{"formula": "HgCd₂SeS₂", "sg": "Imm2", "xc": "PBEsol", "remark": "doubtful: it relaxed to a cell whose proportions differ from the given one's by over 8%", "mean atomic volume [Å³ per atom]": 26.0}
{"formula": "Zn₂Pb₂STe₂Se", "sg": "Pm", "xc": "PBEsol", "polycrystalline shear modulus in the Voigt-Reuss-Hill approximation [GPa]": 12.87, "Hill-averaged Young's modulus [GPa]": 34.55, "Poisson's ratio ν_H in the Hill approximation": 0.342, "longitudinal wave speed c_L in a polycrystal [km s⁻¹]": 2.813, "polycrystalline shear wave velocity [km s⁻¹]": 1.378}
{"formula": "Ta-Mo compound TaMo₅", "sg": "Cmmm", "case": "(001) plane strained biaxially by -1%", "xc": "r2SCAN+SOC", "electronic density of states near the Fermi level (within about 0.2 eV) [states/eV per atom]": 0.464, "E_strained − E_unstrained [meV/atom]": 4.484, "average in-plane normal stress (+ tensile, − compressive) [GPa]": -4.667}
{"formula": "Zn2SiGeSe6", "sg": "R3", "case": "+1.5% uniaxial strain along [0001], other dimensions held", "xc": "DD-r2SCANH", "calculated band gap E_g [eV]": 1.07}